First-principles data

P3121 GeO2(10-10) on P3121 AlPO4(10-10)
functional: r2SCAN+rVV10
shortest distance across: 1.70 Å

film of face-centered cubic Au(100) on matlockite-type CaHBr(001)
functional: r2SCAN+rVV10
shortest distance across: 3.14 Å
interface dipole: 0.643 eV

film of body-centered cubic Mo(110) on rhombohedral Al2O3(01-12), lattice match 2
functional: r2SCAN+rVV10
shortest distance across: 2.15 Å
interface dipole: 0.996 eV

film of fluorite-type PtIn2(111) on cubic ZnSe(110)
functional: r2SCAN+rVV10
shortest distance across: 2.56 Å
interface dipole: -0.773 eV

film of face-centered cubic Pb(110) on monoclinic HfO2(10-1)
functional: r2SCAN+rVV10
shortest distance across: 2.54 Å
interface dipole: 0.140 eV

film of hexagonal Ti(10-10) on chalcopyrite AgGaTe2(110)
functional: r2SCAN+rVV10
shortest distance across: 2.42 Å
interface dipole: -0.540 eV

film of B1 LaBi(100) on rhombohedral BaSnF6(10-10)
functional: r2SCAN+rVV10
shortest distance across: 2.19 Å
interface dipole: -1.00 eV

P42/mnm TaO2(110) on F-43m BAs(111)A, fit 3
functional: r2SCAN+rVV10
shortest distance across: 1.42 Å
interface dipole: 0.170 eV